Computed values

HSE03 gives a (010)-oriented surface of CrTiHfN$_{3}$ [#44] (film 4.3 angstroms in thickness) a largest on-site spin moment of 3.423 μB.
LDA gives a freestanding sheet of CrOCl a largest on-site spin moment of 3.043 μB.
TPSS predicts that a neutral Mo vacancy in 2H-MoS2 [P63/mmc] (24-atom cell) has a largest on-site spin moment of 0.201 μB.
LDA predicts that a freestanding sheet of TiFeI$_{6}$ [#146] (2 ML) has a largest on-site spin moment of 3.348 μB.
r2SCAN predicts that a neutral vacant Ga site (site 2 of 2) in Sc$_{3}$Ga$_{2}$AlN$_{6}$ [#8] (supercell of 36 atoms) has a largest on-site spin moment of 0.593 μB.
PBE gives a freestanding sheet of Ge$_{2}$RhVTe$_{6}$ a largest on-site spin moment of 1.924 μB.
PBE+U predicts that Li$_{4}$Mn$_{3}$FeAs$_{4}$O$_{16}$ [#6] (remark: not the ground state) has a largest on-site spin moment of 4.700 μB.
r²SCAN+rVV10 gives a sheet of Ni2Cl3Br [C2/m] (1 layer) a largest on-site spin moment of 1.569 μB.